{"formula": "distorted form of the adsorbate-free c-TaN(100) surface", "case": "surface Ta atom (bonded to 5 N, and to O of the adsorbate; 0.6 Å below the adsorbate-free surface's top heavy atom) beside intact adsorbed EtOH, θ = 0.65 nm⁻²", "xc": "PBEsol ΔSCF on r²SCAN+rVV10 geometries", "remark": "its lab check passed, but had no case like this; the thin slab distorts; the surface is metastable, as it has a lower form; the slab is probably too thin, so it may be 0.4 eV off; its calibration, in a metal, may not carry over", "core-level Ta 4f7/2 binding energy (from the Fermi level, calibrated to one measured line) [eV]": 23.79}